Computed values

With transition-state theory on rev-vdW-DF2//r2SCAN+rVV10, we obtain for tricarbonyl(1,3-cyclohexadiene)ruthenium adsorbed on a full inhibitor layer of pyridine (bound by pyridine → pyridine*; 2.5 per nm²) on clean Ru(0001) (at a gas pressure of 10 Pa, in a 1.57 nm² simulation cell) (remark: not checked against measurements; it binds more strongly between the inhibitors; with estimated vibrations) a log10(equilibrium coverage) of the molecularly adsorbed species at 250 °C, as a fraction of sites and with reactions neglected of -9.5.

With r2SCAN+rVV10//rev-vdW-DF2, we obtain for the surface dissociation step CH3CHCHC* + * → CH2CHCHC* + H* on Al/Rh-terminated RhAl(110) (remark: not checked against measurements) a reaction energy relative to isolated adsorbed species, without coadsorbate interactions of -0.05 eV.

With DFT (r2SCAN), we obtain for diffusion of the pair of substitutional Ge and a vacancy on Si sites along the Σ5 (310)[001] symmetric tilt grain boundary in diamond-cubic Si (defect charge 0) (remark: not checked against measurements) a migration barrier Em, [1-30] direction of 2.34 eV.

Calculations on randomly distributed O_N substitutional defects in Ta2N (P-3m1, No. 164) (c = 6.1/100 per lattice site, or 18% relative to N sites only) with DFT-PBEsol (remark: a cell changed shape, which a film might not allow) yield a typical spacing from one oxygen atom to the closest other oxygen atom of 2.86 angstrom, a typical separation of O from its nearest N neighbour of 2.87 angstrom, a typical separation of O from its nearest Ta neighbour of 2.20 angstrom, a typical spacing from one nitrogen atom to the closest other nitrogen atom of 2.92 angstrom, a typical separation of N from its nearest Ta neighbour of 2.16 angstrom and a typical spacing from one tantalum atom to the closest other tantalum atom of 2.81 angstrom.

Calculations on the reaction [C6H5S]* + HfCp(NMe2)3 → NMe2* + [C6H5S]Hf(C5H5)(NMe2)2 (HfCp(NMe2)3 = (cyclopentadienyl)tris(dimethylamido)hafnium) at a full inhibitor layer of benzenethiol (bound by PhSH → C6H5S* + ½ H2; 5.4 per nm²), less one molecule per cell, on clean Cu(111) (supercell area of 1.48 nm²) with optB88-vdW//r2SCAN+rVV10 (remark: not checked against measurements; a surface atom is drawn up, over an unknown barrier) yield a reaction energy with the products still adsorbed, referenced to the separated reactants of 1.00 eV.

Calculations on an F atom (bonded to S; one of 5 alike) of intact adsorbed SF6 on monoclinic HfO2(-111) hydroxylated to 2.3 bridged and 2.3 terminal OH groups/nm² (adsorption density 0.76 nm⁻²) with r2SCAN ΔSCF on r2SCAN+rVV10 geometries (remark: its lab check passed, but had no case like this; less sure, as electrons probably drifted into a level that the hole pulls down) yield a F 1s core-electron binding energy (CEBE) from the adsorbate-free substrate's vacuum level on a scale anchored to one measured line of 693.97 eV.

Calculations on a bilayer of MoSSe (S-Mo-Se from the bottom) on MoSSe (Se-Mo-S from the bottom) midway between AbA BcB and AbA CaC stacking (notation starts at the bottom, capitals mark anions, charge added by symmetric dual gating, carriers thermalized at 300 K, structure kept fixed) with r2SCAN+rVV10 (remark: not checked against measurements) yield a relative electronic free energy at a hole concentration of 3×10¹³ cm⁻² (AbA BcB stacking as reference) of 17.02 meV per unit cell, a relative electronic free energy at a hole concentration of 1×10¹³ cm⁻² (AbA BcB stacking as reference) of 16.31 meV per unit cell, a relative electronic free energy at a hole concentration of 0.3×10¹³ cm⁻² (AbA BcB stacking as reference) of 15.99 meV per unit cell, an electronic free energy relative to AbA BcB stacking with no carriers of 15.85 meV per unit cell, an electronic free energy relative to AbA BcB stacking at an electron density of 0.3×10¹³ cm⁻² of 15.87 meV per unit cell and an electronic free energy relative to AbA BcB stacking at an electron density of 1×10¹³ cm⁻² of 15.89 meV per unit cell.

With PBE0-D3(BJ) on r2SCAN+rVV10 geometries, we obtain for the reaction Si-Si + NH3 → Si-NH2 + H-Si of one molecule with one Si-Si bond in amorphous Si:H at 10 at.% H concentration (cell composition H12Si108) (at one 2.48 Å bond picked for a low transition state, with the attacked Si bonded to 1 H and 3 Si, and the leaving Si to 4 Si at angles of 101°, 118° and 126° to the bond) (remark: the same calculation in r2SCAN+rVV10 missed its lab check on reaction energies; a learned potential made the glass; some cells of the glass have a lower form) a reaction energy relative to the gas-phase molecule and the pristine glass (negative = exothermic) of -0.67 eV.

Calculations on an isolated pair of neutral Al and Ga atoms (lowest electronic state found, relative to the separate atoms) with scalar-relativistic Hartree-Fock (remark: not checked against measurements) yield an energy relative to the separated atoms at R = 0.5 Å of 798.1 eV, an energy relative to the separated atoms at R = 0.6 Å of 471.3 eV, an energy relative to the separated atoms at R = 0.7 Å of 279.5 eV, an energy relative to the separated atoms at R = 0.8 Å of 164.4 eV, an energy relative to the separated atoms at R = 0.9 Å of 100.5 eV and an energy relative to the separated atoms at R = 1 Å of 64.45 eV.

With PBE0-D3(BJ)/SMD//B3LYP-D4 with no outer waters, we obtain for the aqueous complexation reaction [Ru(H2O)6]³⁺ + C3H6NO2⁻ = [Ru(C3H6NO2)(H2O)4]²⁺ + 2 H2O (ligand, in any protonation state: β-alaninate) (remark: the same calculation in ωB97M-V/SMD missed its lab check; the method's mean absolute error on like measurements is 8.8 log units) a binding constant expressed as log10 K at 25 °C of 31.2.

With PBE0-D3(BJ)//ωB97X-D3(BJ), we obtain for the gas-phase ion-pair formation e⁻ + TiCpCl → TiCl⁺ + Cp⁻ + e⁻ (remark: not checked against measurements) an Eth (thermochemical, 0 K) of 9.85 eV.

With rev-vdW-DF2, we obtain for solid Sr(C5Me5)2(thf)2 (molecular solid crystallizing in C2/c, primitive cell containing 4 formula units) (remark: this method missed its lab check on differences between like compounds; this functional's sublimation energies depend on the pseudopotentials) a sublimation energy excluding zero-point and thermal contributions of 180.1 kJ/mol, a ΔH_sub(298 K) estimated as ΔE_static − 2RT of 175.2 kJ/mol, a crystal dissociation energy into unrelaxed monomers of 194.4 kJ/mol and a molecular relaxation energy (gas-phase minimum minus isolated molecule at its crystal geometry) of -14.3 kJ/mol.